Computed values

[DFT-HSE06] ordered Hf0.5Zr0.5O2 in Pc, W_Hf-Al_Zr complex, ordered alloy, lowest-energy configuration for each charge state (remark: the supercell may bias an open shell's anisotropy; its two charges lie on unlike sites or axes; it may have changed its form; a charge isn't stable at this strain; not checked against measurements): CTL (+1/0) referenced to the valence band edge, +2% in-plane biaxial strain on (001) = 3.673 eV